| Crystal | Space group | Method | Result |
|---|---|---|---|
| As2Ba5O2 | Ima2 | r2SCAN+rVV10 shifted to the HSE06 gap | calculated E_onset − E_g 0.10 eV; threshold energy for direct absorption of 10 per micrometer 2.17 eV; α_direct at λ = 589 nm 5.4 per μm; maximum theoretical PV efficiency for a 0.5-micrometer-thick absorber (direct absorption only) 24.4 % |
| BIn2Sc6 | Fm-3m | r2SCAN meta-GGA | minimum scandium–boron bond distance d_min 2.28 angstrom; minimum scandium–indium bond distance d_min 3.25 angstrom |
| Co2Se4V | C2/m | r2SCAN meta-GGA | incompressibility 89 GPa |
| Ca2Cs3PaSe6 | C2/m | r2SCAN+rVV10 | EFG tensor eigenvalue V_zz for Ca 0.73 ×10²¹ V/m²; (V_xx − V_yy)/V_zz at the Ca site 0.26; modulus of the calcium nuclear quadrupole coupling e²Qq/h 0.721 MHz; highest ν_NQR(Ca) 0.153 MHz; EFG tensor eigenvalue V_zz for Pa 7.05 ×10²¹ V/m²; (V_xx − V_yy)/V_zz at the Pa site 0.23 |
| BaMgScSn2 | I-4m2 | r2SCAN meta-GGA | formation energy per atom -0.65 eV/atom |
| Ca3Mn2O12Si3 | I41/a | r2SCAN+U | mean Bader basin volume V_Bader of Ca 11.1 Å3; mean Bader basin volume V_Bader of Mn 7.8 Å3; mean Bader basin volume V_Bader of Si 2.9 Å3; mean Bader basin volume V_Bader of O 13.5 Å3 |
| BaTa2O6 | P4/mmm | r2SCAN meta-GGA | formation energy per atom -3.23 eV/atom |
| BaCoIrO6 | P312 | HSE06 hybrid DFT | calculated VBM–CBM gap 1.16 eV |